When interstitial Rh in amorphous Ta3N5 (EF = Eg/2 above the VBM) is calculated with DD-PBE0 on r2SCAN geometries (remark: not checked against measurements; a learned potential made the glass), the equilibrium charge state is 3 e. We ran HSE06 on r2SCAN geometries on Tl on Si's site at the perfect screw dislocation in silicon in Fd-3m, No. 227 (Burgers vector 1/2⟨110⟩, line along ⟨110⟩, core structure: glide set, reconstructed with a double period, one defect per 15.4 Å of line) (remark: not checked against measurements) and found that its thermodynamically stable defect charge state at the core, midgap Fermi level is -1 e, its thermodynamically stable defect charge state in bulk, midgap Fermi level is -1 e, its Fermi level above the bulk VBM at which the defect at the core changes between charge states 0 and -1 is 0.53 eV and its charge transition level ε(0/-1) in the bulk, relative to the VBM is 0.20 eV. When interstitial Ir in amorphous Na2Si2O5 (EF = Eg/2 above the VBM) is calculated with DFT-r2SCAN (remark: not checked against measurements; a learned potential made the glass), the equilibrium charge state is 2 e. When S on P's site at the P core of the 30° Shockley partial in gallium phosphide in F-43m, No. 216 (Burgers vector 1/6⟨112⟩, line along ⟨110⟩, glide plane (111), core structure: glide set, with its core atoms paired along the line, one defect per 15.4 Å of line) is calculated with HSE06 on r2SCAN geometries (remark: not checked against measurements), the thermodynamically stable defect charge state at the core, midgap Fermi level is -1 e and the thermodynamically stable defect charge state in bulk, midgap Fermi level is 1 e. When interstitial Ir in amorphous HfAl2O5 (EF = Eg/2 above the VBM) is calculated with r2SCAN+rVV10 on r2SCAN geometries (remark: not checked against measurements; a learned potential made the glass), the equilibrium charge state is 1 e. We ran DD-PBE0 on r2SCAN geometries on an extra Hf atom in hydrogenated amorphous silicon nitride (SiN:H) with 20% H (Fermi level at mid-gap) (remark: not checked against measurements; the glass is a bond-switching model; no lower charge was tried) and found that its equilibrium charge state is 0.00 e. We ran HSE06 on r2SCAN geometries on Sn on Ga's site at the threading edge (a-type) dislocation in gallium nitride in P63mc, No. 186 (Burgers vector 1/3⟨11-20⟩, line along [0001], glide plane (1-100), core structure: 8 ring, one defect per 10.4 Å of line) (remark: not checked against measurements) and found that its thermodynamically stable defect charge state at the core, midgap Fermi level is 1 e, its thermodynamically stable defect charge state in bulk, midgap Fermi level is 1 e and its Fermi level above the bulk VBM at which the defect at the core changes between charge states +1 and -1 is 1.99 eV. When densified a-SiO2 with one extra Ga atom (EF = Eg/2 above the VBM) is calculated with HSE06 on r2SCAN geometries (remark: not checked against measurements; the glass is a bond-switching model), the equilibrium charge state is 1 e. We ran DD-PBE0 on r2SCAN geometries on an extra Mn atom in fluorosilicate glass (SiOF) with 7% F (Fermi level at mid-gap) (remark: not checked against measurements; the glass is a bond-switching model; no lower charge was tried) and found that its equilibrium charge state is 2 e. When an extra Rh atom in amorphous Ge2As3Se5 (Fermi level at mid-gap) is calculated with PBEsol on r2SCAN geometries (remark: not checked against measurements; a learned potential made the glass; no lower charge was tried; the guest binds to a flaw of the glass in some cells), the equilibrium charge state is -1 e. We ran PBEsol on r2SCAN geometries on an extra Mg atom in amorphous Na2Si2O5 (Fermi level at mid-gap) (remark: not checked against measurements; a learned potential made the glass) and found that its equilibrium charge state is 2 e. When interstitial O at the As core of the perfect 60° dislocation in gallium arsenide in F-43m, No. 216 (Burgers vector 1/2⟨110⟩, line along ⟨110⟩, glide plane (111), core structure: glide set, with a 5/7 ring and a single period, one defect per 16.0 Å of line) is calculated with HSE06 on r2SCAN geometries (remark: not checked against measurements), the thermodynamically stable defect charge state at the core, midgap Fermi level is 0.00 e, the thermodynamically stable defect charge state in bulk, midgap Fermi level is 0.00 e, the Fermi level above the bulk VBM at which the defect at the core changes between charge states +2 and 0 is 0.67 eV and the charge transition level ε(0/-2) in the bulk, relative to the VBM is 1.26 eV. We ran r2SCAN+rVV10 on r2SCAN geometries on interstitial Mg in amorphous La2O3 (EF = Eg/2 above the VBM) (remark: not checked against measurements; a learned potential made the glass) and found that its equilibrium charge state is 2 e. We ran DFT-r2SCAN on interstitial Sn in amorphous Zr2Al2O7 (EF = Eg/2 above the VBM) (remark: not checked against measurements; a learned potential made the glass) and found that its equilibrium charge state is 2 e. When interstitial O at the Ga core of the 90° Shockley partial in GaSb in F-43m (Burgers vector 1/6⟨112⟩, line along ⟨110⟩, glide plane (111), core structure: glide set, with the double-period reconstruction, one defect per 17.3 Å of line) is calculated with HSE06 on r2SCAN geometries (remark: not checked against measurements; an electronic state is unsure), the thermodynamically stable defect charge state at the core, midgap Fermi level is 0.00 e, the thermodynamically stable defect charge state in bulk, midgap Fermi level is 0.00 e and the Fermi level above the bulk VBM at which the defect at the core changes between charge states +2 and 0 is 0.22 eV. We ran HSE06 on r2SCAN geometries on B on Si's site at the C core of the 30° Shockley partial in SiC in F-43m (Burgers vector 1/6⟨112⟩, line along ⟨110⟩, glide plane (111), core structure: glide set, with its core atoms paired along the line, one defect per 12.3 Å of line) (remark: not checked against measurements) and found that its thermodynamically stable defect charge state at the core, midgap Fermi level is -1 e, its thermodynamically stable defect charge state in bulk, midgap Fermi level is -1 e, its Fermi level above the bulk VBM at which the defect at the core changes between charge states +1 and 0 is 0.75 eV, its Fermi level above the bulk VBM at which the defect at the core changes between charge states 0 and -1 is 0.86 eV and its charge transition level ε(0/-1) in the bulk, relative to the VBM is 0.39 eV. We ran PBEsol on r2SCAN geometries on interstitial Ti in amorphous Si4O5N2 (EF = Eg/2 above the VBM) (remark: not checked against measurements; a learned potential made the glass; no lower charge was tried) and found that its equilibrium charge state is 0.00 e. When Fe on Al's site at the threading mixed (a+c) dislocation in AlN in P63mc (Burgers vector 1/3⟨11-23⟩, line along [0001], glide plane (1-100), lowest core structure found, one defect per 10.0 Å of line) is calculated with HSE06 on r2SCAN geometries (remark: not checked against measurements), the thermodynamically stable defect charge state at the core, midgap Fermi level is -1 e, the thermodynamically stable defect charge state in bulk, midgap Fermi level is 0.00 e, the Fermi level above the bulk VBM at which the defect at the core changes between charge states +1 and 0 is 1.65 eV, the Fermi level above the bulk VBM at which the defect at the core changes between charge states 0 and -1 is 2.70 eV, the Fermi level above the bulk VBM at which the defect at the core changes between charge states -1 and -2 is 4.09 eV and the charge transition level ε(+1/0) in the bulk, relative to the VBM is 0.39 eV. We ran HSE06 on r2SCAN geometries on P on B's site at the B core of the 90° Shockley partial in boron arsenide in F-43m, No. 216 (Burgers vector 1/6⟨112⟩, line along ⟨110⟩, glide plane (111), core structure: glide set, with the double-period reconstruction, one defect per 13.5 Å of line) (remark: not checked against measurements) and found that its thermodynamically stable defect charge state at the core, midgap Fermi level is 2 e, its thermodynamically stable defect charge state in bulk, midgap Fermi level is 2 e, its charge transition level ε(+2/+1) in the bulk, relative to the VBM is 1.01 eV and its charge transition level ε(+1/0) in the bulk, relative to the VBM is 1.43 eV. We ran DD-PBE0 on r2SCAN geometries on an additional Ir atom in BPSG containing three B and two P atoms for every 14 Si atoms (EF = Eg/2 above the VBM) (remark: not checked against measurements; the glass is a bond-switching model) and found that its equilibrium charge state is 1 e. When yttrium interstitial in hydrogenated SiCN glass, 21 at.% hydrogen (EF = Eg/2 above the VBM) is calculated with DFT-r2SCAN (remark: not checked against measurements; the glass is a bond-switching model; the guest binds to a flaw of the glass in some cells), the equilibrium charge state is 1 e. We ran PBEsol on r2SCAN geometries on an extra Li atom in amorphous TiSi2O6 (Fermi level at mid-gap) (remark: not checked against measurements; a learned potential made the glass) and found that its equilibrium charge state is 1 e. We ran HSE06 on r2SCAN geometries on interstitial He at the 90° Shockley partial in germanium in Fd-3m, No. 227 (Burgers vector 1/6⟨112⟩, line along ⟨110⟩, glide plane (111), core structure: glide set, with the single-period reconstruction, one defect per 16.1 Å of line) (remark: not checked against measurements; an electronic state is unsure) and found that its thermodynamically stable defect charge state at the core, midgap Fermi level is 0.00 e and its thermodynamically stable defect charge state in bulk, midgap Fermi level is 0.00 e. When interstitial Ag in amorphous Al2O3 (EF = Eg/2 above the VBM) is calculated with DD-PBE0 on r2SCAN geometries (remark: not checked against measurements; a learned potential made the glass), the equilibrium charge state is 1 e.